Calculated properties

AlPtHf [#157], point defect Va(Pt)× (next to 6 Al and 3 Hf), 27-atom simulation cell | r2SCAN | mean outward relaxation of the nearest neighbours around the defect -0.096 Å | maximum change in position of a host atom 0.336 Å